crystal, space group, case, theory, theoretical direct band gap [eV], E_strained − E_unstrained [meV atom⁻¹], "average in-plane normal stress (+ tensile, − compressive) [GPa]"
I6NaTa, C2/m, -1% (010) biaxial strain, HSE06+D3, 1.851, 0.696, -0.249